* orthorhombic CoPd5 in Cmmm, #65: MEAM (force field) lowest optical phonon at the zone centre (negative if imaginary) 133.6 cm⁻¹
* ZrV2C2 in Immm: HSE energy of formation -0.81 eV per atom
* orthorhombic SrSn2Se3 in Immm, #71: HSE lattice constant a 4.328 Å, lattice constant b 6.101 Å, lattice constant c 13.02 Å, density 5.429 g/cm³, mean distance to the nearest neighbour 3.035 Å
* tetragonal TiTa2Mo in P4/mmm, #123: PET-OMat-S (machine-learned potential) shear modulus (Hill average) 39.02 GPa, Young's modulus (Hill average) 108.5 GPa, energy relative to the Immm structure 1.87 meV/atom, Poisson's ratio (Hill average) 0.391, longitudinal speed of sound in a polycrystal 4.231 km/s, transverse speed of sound in a polycrystal 1.792 km/s
* KLaSn2O6 in P4/mmm, -1.2% uniaxial strain along [100]: GGA-PBEsol calculated smallest direct gap 2.075 eV
* rhombohedral Pb7Se3Te4 in R-3m, #166, R-3m order with 43% unlike pairs: HSE calculated band gap 1.03 eV
* GdNiGe in P63/mmc: PET-OMat-S (machine-learned potential) (remark: doubtful: it relaxed to a cell whose proportions differ from the given one's by over 8%) energy of formation -0.74 eV per atom
* Cu2PbS2Te in Imm2: PBEsol+DMFT largest lasting moment of a d shell in the paramagnet 0.020 μB, largest instantaneous moment of a d shell 0.438 μB, mass enhancement of the quasiparticles 1.009